DFT results

DFT-HSE06 run on Au3Nb (Pmmn, no. 59) finished: energy of formation = 0.0 eV per atom
DFT-PBEsol run on NbCrSr2O6 (C2/m, no. 12), no spin finished: volume = 12 Å³ per atom